Calculated properties

| formula | space group | case | method | remark | result |
|---|---|---|---|---|---|
| Ca4PtBiO | I4mm | - | DFT-PBEsol | - | density of electronic states g(E) within roughly 0.4 eV on either side of the Fermi level 0.329 states/eV per atom |
| 1T-ZrTe2 | P-3m1 | Ag substituting for Zr, 1 in 9 | DFT (LDA) | doubtful: it includes the strain energy of another functional's geometry | energy of substitution 3.89 eV |
| MgPb4S2Se3 | R3m | - | DFT-r2SCAN | - | direction-averaged hole mass m_h (harmonic mean) 0.182 mₑ |
| PtTe | R-3m | - | OFR2 | - | density of electronic states g(E) within roughly 0.4 eV on either side of the Fermi level 0.459 states/eV per atom |
| Cs2AgCuBr6 | I4/mmm | Ba substituting for Cs, 25% Ba-doped | DFT-r2SCAN | - | length of lattice vector a 7.499 Å; lattice parameter c 10.85 Å; average of the 12 shortest interatomic distances from the doping site 3.682 Å; relative change in volume per atom -5.028 % |
| Si2C (disilicon carbide) | P2/m | neutral C vacancy defect (next to 1 C), 24-atom supercell | GFN1-xTB (tight binding) | doubtful: it relaxed to a cell whose proportions differ from the given one's by over 8% | density of electronic states g(E) within roughly 0.4 eV on either side of the Fermi level 0.271 states/eV per atom |
| NaBH3 | P-1 | Li substituting for Na, site fraction 1/12 | DFT-r2SCAN | - | length of lattice vector a 4.431 Å; b 4.745 Å; lattice parameter c 5.479 Å; average of the 5 shortest interatomic distances from the doping site 2.067 Å; relative change in volume per atom -1.752 % |
| BaAuGe2 | Cmcm | (001) surface, 8.9 Å film | SevenNet-0 (machine-learned potential) | - | surface energy per unit area 0.52 J m-2 |
| Pt4AuCu | P4/mmm | (110) facet, film thickness 7.8 Å | AM05 | doubtful | workfunction 5.38 eV |
| LaAg3Zn2 | P63/mmc | (10-10) facet, film thickness 11.8 Å | DFT-PBEsol | - | workfunction 3.98 eV |
| Cs2V5O13 | I4mm | neutral O vacancy defect (site 1 of 4), 40-atom supercell | DFT-r2SCAN | - | average nearest-neighbor outward relaxation at the defect site 0.380 Å; largest host-atom relaxation distance 0.380 Å |
| Mg4LaGa3 | P4/mmm | neutral Ga on the Mg site, 32-atom cell, chemical potentials of the pure elements | vdW-DF-C09 | doubtful: it includes the strain energy of another functional's geometry | E_f -0.09 eV |
| MnGaB | Cmmm | (110) facet, film thickness 5.5 Å | HSEsol | doubtful: the cells may be in different spin or electronic states, so their differences needn't come from the stated change | density of electronic states g(E) within roughly 0.2 eV on either side of the Fermi level 0.114 states/eV per atom; spin polarization near the Fermi level -19.83 % |
| HfSnS2Te2 | P3m1 | As substituting for Te (site 4 of 4), site fraction 1/12 | HSE06+D3(BJ) | - | density of electronic states g(E) within roughly 0.4 eV on either side of the Fermi level 0.193 states/eV per atom |
| Pd2SeS3 | P21 | (100) facet, film thickness 17.3 Å | r2SCAN+rVV10 | - | conduction band minimum below the vacuum level 4.64 eV |
| Hf3S4Se2 | P31m | atomically thin sheet, number of layers: 3 | HSE06+D3 | - | calculated energy band gap 1.64 eV |
| YFePdSi2 | I-4m2 | neutral native Fe interstitial, 25-atom supercell | DFT-r2SCAN | - | largest host-atom relaxation distance 0.286 Å |
| Mg4STe3 | Pmn21 | Au substituting for Mg (site 3 of 3), site fraction 1/16 | DFT-HSE06 | - | length of lattice vector a 8.884 Å; b 7.713 Å; lattice parameter c 7.115 Å; average of the 4 shortest interatomic distances from the doping site 2.701 Å; relative change in volume per atom -0.385 % |
| MgYNi2Si2 | P-3m1 | (10-10) facet, film thickness 17.4 Å | DFT-HSE06 | doubtful: it includes the strain energy of another functional's geometry | surface energy per unit area 2.01 J m-2 |
| La2Rh2Zn | C2/c | (001) facet, film thickness 3.8 Å | DFT-PBEsol | - | density of electronic states g(E) within roughly 0.2 eV on either side of the Fermi level 0.665 states/eV per atom |
| Cs2Pt3S4 | Fmmm | neutral Pt-on-S antisite, 36-atom cell, from the pure elements | r2SCAN+SOC | doubtful: it includes the strain energy of another functional's geometry | E_f 3.26 eV |
| Hf2Nb2TiC5 | R3m | neutral Nb vacancy (site 1 of 2), 40-atom cell | rev-vdW-DF2 | - | density of electronic states g(E) within roughly 0.4 eV on either side of the Fermi level 0.298 states/eV per atom |
| Ba4SbTe2Cl | I4/mmm | (100) facet, film thickness 6.9 Å | DFT-HSE06 | - | ionization energy 3.62 eV |
| Ta4Ru2NiPdSn4 | I-4 | - | DFT-HSE06 | - | mass density 11.40 g/cc; average nearest-neighbor distance 2.604 Å; length of lattice vector a 6.112 Å; lattice parameter c 12.22 Å; average distance from Ni to its 8 nearest neighbors 2.616 Å; average distance from Pd to its 8 nearest neighbors 2.679 Å |